Q: What does LAK on r²SCAN geometries give for a Ga atom (bonded to 4 O; 2.63 Å from the defect) at interstitial H (charge +1; as a hydroxyl; nearest metals Ga at 2.3 Å, Ga at 2.6 Å, In at 2.7 Å, Zn at 3.0 Å and Ga at 3.2 Å) in amorphous indium gallium zinc oxide with an atomic ratio of In:Ga:Zn = 1:4:1 (remark: such values missed their lab check; a learned potential made the glass)?
A: The C_Q(⁷¹Ga) is -25.4 MHz.

Q: What does LAK on r²SCAN geometries give for a Ga atom (bonded to 5 O; 3.63 Å from the defect) at an O vacancy with one H 3.5 Å away (charge -1; as H on metal; the missing O was bonded to 1 In and 3 Zn; the metals nearest to the vacant site are In at 1.6 Å, In at 1.8 Å, Zn at 2.0 Å, Zn at 3.6 Å and In at 3.9 Å) in non-crystalline InGaZnO4 formed by cooling at 270 kelvin per picosecond (remark: such values missed their lab check; a learned potential made the glass; metals trap two of the electrons, and in HSE06 such forms are almost never as stable as charge +1; includes a lasting rearrangement of the glass)?
A: The C_Q(⁷¹Ga) is 16.3 MHz.

Q: What does r²SCAN give for a Ga atom (bonded to 4 O; 2.89 Å from the defect) at an O vacancy holding one H (charge -1; as H on metal; the missing O was bonded to 2 In and 1 Ga; nearest metals In at 1.6 Å, Ga at 1.8 Å, In at 2.5 Å, Ga at 3.1 Å and Ga at 3.3 Å) in amorphous In-Ga oxide (In:Ga = 1:2) (remark: such values missed their lab check; a learned potential made the glass; metals trap two of the electrons, and in HSE06 such forms are almost never as stable as charge +1)?
A: The C_Q(⁷¹Ga) is -15.2 MHz and the quadrupole asymmetry parameter η is 0.26.

Q: What does LAK on r²SCAN geometries give for a Ga atom (bonded to 5 O; 3.39 Å from the defect) at interstitial H (charge -1; as H on metal; nearest metals Ga at 1.5 Å, Ga at 2.6 Å, Ga at 2.6 Å, Ga at 2.7 Å and Ga at 3.4 Å) in amorphous Ga2O3 (remark: such values missed their lab check; a learned potential made the glass; usually not the lowest form at this charge)?
A: The C_Q(⁷¹Ga) is -27.2 MHz.

Task: estimate the r²SCAN with semicore states result for a Ga atom (bonded to 4 O at 1.81 to 1.90 Å) (the higher in coupling of 2 such) in amorphous Ga-Zn oxide (Ga:Zn = 2:1) (defect-free, quenched sample 4) (remark: such values missed their lab check; a learned potential made the glass).
Answer: C_Q(⁷¹Ga) -13.4 MHz

Q: What does r²SCAN give for a Ga atom (bonded to 5 O; 3.37 Å from the defect) at an O vacancy (charge +2; the missing O was bonded to 2 Ga and 2 Zn; nearest metals Ga at 2.1 Å, Zn at 2.2 Å, Zn at 2.5 Å, Ga at 2.6 Å and Ga at 3.4 Å) in amorphous In-Ga-Zn oxide (In:Ga:Zn = 1:2:1) (remark: such values missed their lab check; a learned potential made the glass)?
A: The C_Q(⁷¹Ga) is 20.7 MHz and the quadrupole asymmetry parameter η is 0.36.

Q: What does r²SCAN give for a Ga atom (neighbours O at 1.87, 1.92, 1.96 and 1.97 Å; H at 1.69 Å; nearest metal Zn at 2.77 Å; 1.69 Å from the defect) at an O vacancy holding two H (charge 0; as two H on metals; the missing O was bonded to 3 Ga; nearest metals Ga at 1.8 Å, Ga at 2.1 Å, Ga at 2.2 Å, Ga at 3.1 Å and Zn at 3.4 Å) in amorphous gallium-zinc oxide (5:1 Ga:Zn) (remark: such values missed their lab check; a learned potential made the glass)?
A: The C_Q(⁷¹Ga) is 16.0 MHz and the quadrupole asymmetry parameter η is 0.49.

Task: estimate the HSE06 on r²SCAN geometries result for a Ga atom (bonded to 5 O; 2.27 Å from the defect) at interstitial H (charge +1; as a hydroxyl; nearest metals Zn at 2.2 Å, Ga at 2.3 Å, Zn at 2.4 Å, Zn at 2.6 Å and Ga at 2.6 Å) in amorphous gallium-zinc oxide (1:1 Ga:Zn) (remark: such values missed their lab check; a learned potential made the glass).
Answer: C_Q(⁷¹Ga) -10.7 MHz

Task: estimate the LAK on r²SCAN geometries result for a Ga atom (bonded to 4 O; to 5 O without the defect; 2.03 Å from the defect) at an O vacancy (charge 0; the missing O was bonded to 1 In, 2 Ga and 1 Zn; nearest metals In at 1.6 Å, Ga at 2.0 Å, Zn at 2.1 Å, Ga at 2.2 Å and Zn at 3.6 Å) in amorphous indium gallium zinc oxide with an atomic ratio of In:Ga:Zn = 1:3:2 (remark: such values missed their lab check; a learned potential made the glass).
Answer: C_Q(⁷¹Ga) -14.9 MHz

Task: estimate the r²SCAN result for a Ga atom (bonded to 4 O; 3.68 Å from the defect) at an O vacancy holding two H (charge +2; as one H on metal and a hydroxyl; the missing O was bonded to 2 In and 2 Zn; nearest metals In at 2.1 Å, In at 2.2 Å, Zn at 2.6 Å, Zn at 3.1 Å and Zn at 3.2 Å) in amorphous indium gallium zinc oxide with an atomic ratio of In:Ga:Zn = 2:1:3 (remark: such values missed their lab check; a learned potential made the glass).
Answer: C_Q(⁷¹Ga) -9.3 MHz and quadrupole asymmetry parameter η 0.76

Q: What does LAK on r²SCAN geometries give for a Ga atom (bonded to 5 O at 1.90 to 2.00 Å) in amorphous indium-gallium oxide (2:1 In:Ga) (melt-quench model no. 7, without defects) (remark: such values missed their lab check; a learned potential made the glass)?
A: The C_Q(⁷¹Ga) is 10.4 MHz.

Q: What does r²SCAN give for a Ga atom (bonded to 4 O; 3.61 Å from the defect) at an O vacancy holding one H (charge +1; as H on metal; the missing O was bonded to 1 In and 2 Ga; nearest metals Ga at 2.0 Å, In at 2.1 Å, Ga at 3.0 Å, Ga at 3.1 Å and Ga at 3.6 Å) in amorphous indium-gallium oxide (1:5 In:Ga) (remark: such values missed their lab check; a learned potential made the glass)?
A: The C_Q(⁷¹Ga) is 22.4 MHz and the quadrupole asymmetry parameter η is 0.87.

Task: estimate the LAK on r²SCAN geometries result for a Ga atom (bonded to 4 O; 3.02 Å from the defect) at interstitial H (charge -1; as H on metal; nearest metals Zn at 1.6 Å, Ga at 1.8 Å, Zn at 2.9 Å, Ga at 3.0 Å and Ga at 3.3 Å) in amorphous indium gallium zinc oxide with an atomic ratio of In:Ga:Zn = 1:1:2 (remark: such values missed their lab check; a learned potential made the glass; usually not the lowest form at this charge; includes a lasting rearrangement of the glass).
Answer: C_Q(⁷¹Ga) -11.9 MHz

Task: estimate the r²SCAN result for a Ga atom (bonded to 5 O; 2.96 Å from the defect) at an O vacancy holding two H (charge 0; as two H on metals; the missing O was bonded to 2 Ga and 1 Zn; nearest metals Ga at 1.6 Å, Ga at 2.1 Å, Zn at 2.1 Å, Ga at 3.2 Å and In at 3.5 Å) in amorphous indium gallium zinc oxide with an atomic ratio of In:Ga:Zn = 10:1:1 (remark: such values missed their lab check; a learned potential made the glass; includes a lasting rearrangement of the glass).
Answer: C_Q(⁷¹Ga) 24.9 MHz and quadrupole asymmetry parameter η 0.24

Task: estimate the LAK on r²SCAN geometries result for a Ga atom (bonded to 4 O; 3.51 Å from the defect) at an O vacancy (charge +2; the missing O was bonded to 2 Ga and 1 Zn; nearest metals Ga at 1.6 Å, Ga at 2.0 Å, Zn at 2.4 Å, Ga at 3.3 Å and Zn at 3.3 Å) in amorphous indium gallium zinc oxide with an atomic ratio of In:Ga:Zn = 1:3:6 (remark: such values missed their lab check; a learned potential made the glass; includes a lasting rearrangement of the glass).
Answer: C_Q(⁷¹Ga) 15.5 MHz

Task: estimate the HSE06 on r²SCAN geometries result for a Ga atom (bonded to 4 O; 3.56 Å from the defect) at an O vacancy holding two H (charge 0; as two H on metals; the missing O was bonded to 2 In and 2 Ga; nearest metals Ga at 1.8 Å, In at 2.3 Å, Ga at 2.5 Å, In at 2.6 Å and Ga at 3.5 Å) in amorphous indium-gallium oxide (3:1 In:Ga) (remark: such values missed their lab check; a learned potential made the glass).
Answer: C_Q(⁷¹Ga) 23.9 MHz

Task: estimate the HSE06 on r²SCAN geometries result for a Ga atom (bonded to 4 O and 1 H; to 6 O without the defect; 2.14 Å from the defect) at an O vacancy holding two H (charge 0; as two H on metals; the missing O was bonded to 1 In and 2 Ga; nearest metals Ga at 2.0 Å, Ga at 2.2 Å, In at 2.7 Å, In at 3.4 Å and In at 3.6 Å) in amorphous indium gallium zinc oxide with an atomic ratio of In:Ga:Zn = 3:1:1 (remark: such values missed their lab check; a learned potential made the glass).
Answer: C_Q(⁷¹Ga) 31.7 MHz

Task: estimate the r²SCAN with semicore states result for a Ga atom (bonded to 4 O at 1.84 to 1.92 Å) (the lower in coupling of 2 such) in amorphous indium gallium zinc oxide with an atomic ratio of In:Ga:Zn = 2:3:1 (melt-quench model no. 7, without defects) (remark: such values missed their lab check; a learned potential made the glass).
Answer: C_Q(⁷¹Ga) -16.4 MHz

Q: What does LAK on r²SCAN geometries give for a Ga atom (bonded to 4 O; 3.14 Å from the defect) at interstitial H (charge -1; as H on metal; nearest metals Ga at 1.6 Å, Zn at 1.7 Å, Zn at 2.8 Å, Ga at 3.1 Å and Zn at 3.4 Å) in amorphous gallium-zinc oxide (1:2 Ga:Zn) (remark: such values missed their lab check; a learned potential made the glass; usually not the lowest form at this charge; includes a lasting rearrangement of the glass)?
A: The C_Q(⁷¹Ga) is 19.5 MHz.

Task: estimate the HSE06 on r²SCAN geometries result for a Ga atom (bonded to 4 O; to 5 O without the defect; 2.29 Å from the defect) at interstitial H (charge -1; as a hydroxyl; nearest metals Ga at 2.3 Å, In at 2.3 Å, In at 2.6 Å, In at 2.9 Å and Ga at 2.9 Å) in amorphous indium gallium zinc oxide with an atomic ratio of In:Ga:Zn = 3:2:1 (remark: such values missed their lab check; a learned potential made the glass; it may ionize in a larger cell; metals trap two of the electrons, and in HSE06 such forms are almost never as stable as charge +1).
Answer: C_Q(⁷¹Ga) 17.4 MHz